formula	symmetry	theory	remark	energy relative to the C2/m structure [meV/atom]
ScGaO3	Pnma	rSCAN	doubtful: it includes the strain energy of another functional's geometry	-40.69
epsilon-InSe	P-6m2, no. 187	optB88-vdW	-	-8.98
Ga2O3	R-3, no. 148	PBEsol	-	72.23
TiO	P-62m, no. 189	PBEsol	-	-60.27
InVO4-III	-	PBEsol	-	-21.27
PdNi	R-3m, no. 166	optB88-vdW	doubtful: it includes the strain energy of another functional's geometry	33.96
AuIn3	P63/mmc, no. 194	RPBE+D3	doubtful: it includes the strain energy of another functional's geometry	47.67
simple cubic Bi	-	LDA	doubtful: it includes the strain energy of another functional's geometry	4.13
CoFe	R-3m, no. 166	PET-OMat-S (machine-learned potential)	-	77.70
α-Al2O3	-	PET-MAD-S 1.6 (machine-learned potential)	-	-15.86
Se	P3121, no. 152	PBE+D3(BJ)	-	-98.41
PbSnS2	Pmc21, no. 26	rev-vdW-DF2	-	-9.37
D022 TiAl3	-	PET-OMat-S (machine-learned potential)	-	-236.1
HfZrO4	P21/c, no. 14	MACE-MPA-0+D3(BJ) (machine-learned potential)	-	-6.73
cubic CoGe	-	MACE-MPA-0 (machine-learned potential)	-	14.65
perovskite CdSnO3	-	PBE+rVV10L	doubtful: it includes the strain energy of another functional's geometry	-81.24
rutile-type ZrO2	P42/mnm, no. 136	rigid-ion Morse (force field)	-	-216.8
ReGe2	I4/mmm	LDA (VWN)	doubtful: it includes the strain energy of another functional's geometry	190.5
TiMo	Pm-3m, no. 221	LDA	doubtful: it includes the strain energy of another functional's geometry	-139.0
paraelectric LiNbO3	R-3c	PBEsol	-	-23.01
MgZnO2	R-3m, no. 166	WC	doubtful: it includes the strain energy of another functional's geometry	4.08
open-framework Si (Si24)	Cmcm	optB86b-vdW	-	31.85
ilmenite-type ZnSnO3	-	SevenNet-l3i5 (machine-learned potential)	-	-4.47
cubic Ba2BiTaO6	-	PW91	doubtful: it includes the strain energy of another functional's geometry	16.82